Calculated properties

Q: What does MACE-MPA-0 (machine-learned potential) give for CuAu-type NiPt?
A: The bulk modulus is 223 GPa.

Task: estimate the PBE0@PBE result for a sheet of HfZrS6 [Pm] (2 layers) (remark: doubtful).
Answer: ionization potential 6.89 eV

Q: What does GGA-PBE give for the (101) surface of ThCr2Si2-type LaCo2P2 [I4/mmm] (3.5 Å film)?
A: The density of states within about 0.2 eV of the Fermi level is 0.939 states/eV per atom, the spin polarisation near the Fermi level is -42.02 % and the largest spin moment on one atom is 0.434 μB.

Q: What does HSE06 give for a (010)-oriented surface of Ge3SSeTe [Cm, #8] (6.0 Å film)?
A: The ionization potential is 5.41 eV.